We ran BLYP on RbCrF₆ (space group R3̄, No. 148) and found that its V/N is 16.7 Å³ per atom.
When Ba3SrPt3 (space group R-3) is calculated with GGA-PBEsol (remark: without LO-TO splitting), the ω_max(Γ) is 146 1/cm.
When a neutral Ru vacancy (V_Ru) (site 2 of 2) in LaBiRu₂O₆ (space group R3, No. 146) (30-atom cell, from the pure elements) is calculated with GGA-PBEsol (remark: doubtful: the cell, or its vacuum, may be too small for this result), the formation energy E_f is -0.56 eV.
We ran GGA-PBEsol on Cd6Te3S2Se (space group Cm) and found that its E_f is -0.46 eV atom⁻¹.
When a neutral As vacancy in Ca6NiAs2 (space group P-62m) (27-atom cell) is calculated with r²SCAN, the mean outward displacement of first-shell atoms from the defect site is 0.089 angstrom and the greatest distance moved by any host atom is 0.175 angstrom.
When Zr₄NiGa(101) surface (space group P4/mcc, No. 124) (6.1 Å film) is calculated with PET-OMat-S (machine-learned potential), the γ_surf is 1.57 J/m2.
We ran HSE on a substitutional Se impurity at the Ge site (Se_Ge) (site 1 of 2) in GeS₂ (germanium disulfide) (space group Fdd2, No. 43) (1 in 12) and found that its substitution energy is 3.10 eV.
When half-Heusler MnRhSb(110) surface (4.2 Å film) is calculated with vdW-DF2, the work function Φ is 4.63 eV.
When a 2D form of ZrSnSe₄ is calculated with HISS (remark: doubtful), the VBM depth below vacuum is 6.17 eV.
When a neutral Si vacancy (V_Si) (site 1 of 2) in Ba₂ZnSi₃ (space group Fmmm, No. 69) (24-atom cell, from the pure elements) is calculated with HSE (remark: doubtful: it includes the strain energy of another functional's geometry), the formation energy E_f is 2.28 eV.
We ran optB86b-vdW+U on EuBi₂O₄Cl (space group P4/mmm, No. 123) and found that its maximum atom-resolved spin moment is 5.935 μB.
We ran HISS on KNa₂CrO₄(100) surface (space group I4̄2m, No. 121) (14.4 Å film) and found that its maximum atom-resolved spin moment is 0.870 μB.
We ran MS1 on a neutral S vacancy (V_S) (site 2 of 4) in HfSnS₄ (space group P3̄m1, No. 164) (36-atom cell) and found that its calculated largest gap near E_F is 1.308 eV and its calculated HOMO-LUMO energy gap ΔE_HL is 0.000 eV.
When a substitutional B impurity at the Ge site (B_Ge) in orthorhombic perovskite zinc metagermanate (12.5% B) is calculated with r²SCAN (remark: doubtful: the cell isn't fully relaxed), the calculated largest gap near E_F is 1.439 eV and the calculated HOMO-LUMO energy gap ΔE_HL is 1.439 eV.
We ran vdW-DF2 on NbPt2S3Te3 (space group Cm) (remark: doubtful: it includes the strain energy of another functional's geometry) and found that its E_f is -0.28 eV atom⁻¹.
When Ca₂LaSbO₆(001) surface (space group P2₁/c, No. 14) (8.2 Å film) is calculated with PBEsol+D3 (remark: doubtful: the cells may differ in a second way, such as a distortion that only some of them made, so their differences needn't come from the stated change), the calculated minimum direct energy gap is 3.228 eV.